Simulation summary

Calculations on Zr$_{4}$C$_{2}$PS (#187) with r2SCAN yield an imaginary part of the dielectric constant due to interband transitions at 0.5 eV of 12, an imaginary part of the dielectric constant due to interband transitions at 0.75 eV of 20, an imaginary part of the dielectric constant due to interband transitions at 1 eV of 25, an imaginary part of the dielectric constant due to interband transitions at 1.25 eV of 24, an imaginary part of the dielectric constant due to interband transitions at 1.5 eV of 20 and an imaginary part of the dielectric constant due to interband transitions at 2 eV of 12. Calculations on CaPdSn$_{2}$ (#11) with r2SCAN yield an imaginary part of the dielectric constant due to interband transitions at 0.5 eV of 32, an imaginary part of the dielectric constant due to interband transitions at 0.75 eV of 28, an imaginary part of the dielectric constant due to interband transitions at 1 eV of 19, an imaginary part of the dielectric constant due to interband transitions at 1.25 eV of 15, an imaginary part of the dielectric constant due to interband transitions at 1.5 eV of 14 and an imaginary part of the dielectric constant due to interband transitions at 2 eV of 13. Calculations on SrZrTe$_{4}$ (#63) with r2SCAN+rVV10 yield an imaginary part of the dielectric constant due to interband transitions at 0.5 eV of 18, an imaginary part of the dielectric constant due to interband transitions at 0.75 eV of 12, an imaginary part of the dielectric constant due to interband transitions at 1 eV of 9.3, an imaginary part of the dielectric constant due to interband transitions at 1.25 eV of 7.8, an imaginary part of the dielectric constant due to interband transitions at 1.5 eV of 9.2 and an imaginary part of the dielectric constant due to interband transitions at 2 eV of 8.6. With r2SCAN+rVV10, we obtain for La$_{6}$P$_{2}$Te$_{3}$S (#12) an imaginary part of the dielectric constant due to interband transitions at 3 eV of 5.2 and an imaginary part of the dielectric constant due to interband transitions at 5 eV of 8.3. With r2SCAN, we obtain for Au$_{4}$Al (#65) an imaginary part of the dielectric constant due to interband transitions at 3 eV of 4.9 and an imaginary part of the dielectric constant due to interband transitions at 5 eV of 5.0. With r2SCAN, we obtain for RhPt$_{2}$Ge$_{4}$ (#166) an imaginary part of the dielectric constant due to interband transitions at 0.5 eV of 35, an imaginary part of the dielectric constant due to interband transitions at 0.75 eV of 37, an imaginary part of the dielectric constant due to interband transitions at 1 eV of 38, an imaginary part of the dielectric constant due to interband transitions at 1.25 eV of 30, an imaginary part of the dielectric constant due to interband transitions at 1.5 eV of 21 and an imaginary part of the dielectric constant due to interband transitions at 2 eV of 12. With r2SCAN, we obtain for SrIn$_{6}$Sn$_{2}$ (#123) an imaginary part of the dielectric constant due to interband transitions at 0.5 eV of 113, an imaginary part of the dielectric constant due to interband transitions at 0.75 eV of 101, an imaginary part of the dielectric constant due to interband transitions at 1 eV of 77, an imaginary part of the dielectric constant due to interband transitions at 1.25 eV of 60, an imaginary part of the dielectric constant due to interband transitions at 1.5 eV of 46 and an imaginary part of the dielectric constant due to interband transitions at 2 eV of 23. Calculations on YRh$_{2}$In (#123) with r2SCAN yield an imaginary part of the dielectric constant due to interband transitions at 3 eV of 9.2 and an imaginary part of the dielectric constant due to interband transitions at 5 eV of 12. Calculations on KCuZrTeS$_{2}$ (#63) with r2SCAN+rVV10 yield an imaginary part of the dielectric constant due to interband transitions at 0.5 eV of 0.72, an imaginary part of the dielectric constant due to interband transitions at 0.75 eV of 0.62, an imaginary part of the dielectric constant due to interband transitions at 1 eV of 1.8, an imaginary part of the dielectric constant due to interband transitions at 1.25 eV of 1.6, an imaginary part of the dielectric constant due to interband transitions at 1.5 eV of 2.0 and an imaginary part of the dielectric constant due to interband transitions at 2 eV of 7.9. With r2SCAN, we obtain for Ti$_{2}$AuAl$_{3}$ (#194) an imaginary part of the dielectric constant due to interband transitions at 0.5 eV of 65, an imaginary part of the dielectric constant due to interband transitions at 0.75 eV of 45, an imaginary part of the dielectric constant due to interband transitions at 1 eV of 30, an imaginary part of the dielectric constant due to interband transitions at 1.25 eV of 24, an imaginary part of the dielectric constant due to interband transitions at 1.5 eV of 25 and an imaginary part of the dielectric constant due to interband transitions at 2 eV of 21. Calculations on BiScTaO$_{6}$ (#102) with r2SCAN yield an imaginary part of the dielectric constant due to interband transitions at 0.5 eV of 9.7, an imaginary part of the dielectric constant due to interband transitions at 0.75 eV of 2.4, an imaginary part of the dielectric constant due to interband transitions at 1 eV of 0.02, an imaginary part of the dielectric constant due to interband transitions at 1.25 eV of 0.09, an imaginary part of the dielectric constant due to interband transitions at 1.5 eV of 0.42 and an imaginary part of the dielectric constant due to interband transitions at 2 eV of 3.4. With r2SCAN+rVV10, we obtain for Ta$_{2}$PtS$_{5}$ (#63) an imaginary part of the dielectric constant due to interband transitions at 3 eV of 9.0 and an imaginary part of the dielectric constant due to interband transitions at 5 eV of 6.7.